First-principles data

| Compound | Symmetry | Functional | Electron-phonon resistivity at 300 K [μΩ cm] |
|---|---|---|---|
| CoNiZn$_2$ | P4/mmm | r2SCAN | 5.2 |